DFT results

With r2SCAN on HSE06 geometries, we obtain for a substitutional Nb impurity at the Zr site neighboring a substitutional Sc impurity at the Zr site in monoclinic ZrO2 (P2_1/c) (charge +1, spin 1/2, about C1 symmetry, nucleus: Zr with 7 O at 2.04 to 2.27 Å, 2.18 Å from the atom with the most spin) (remark: a lower, rearranged state exists; the sign means little, as η is near 1) a quadrupole coupling eQVzz/h of ⁹¹Zr of 10.2 MHz.
With r2SCAN on HSE06 geometries, we obtain for a substitutional C impurity at the O site neighboring a substitutional Sc impurity at the Hf site in HfZrO4 (Pc) (polar orthorhombic phase, Hf and Zr in alternate (001) planes, charge 0, spin 1/2, on the O site with 2 Hf and 1 Zr at a mean 2.11 Å, about C1 symmetry, nucleus: Zr with 6 O at 2.04 to 2.34 Å and 1 C at 2.36 Å, 2.36 Å from the atom with the most spin) (remark: this charge is never the stable one) a quadrupole coupling eQVzz/h of ⁹¹Zr of -39.8 MHz and a net spin on the atom (in its Voronoi cell) of 0.068 electrons.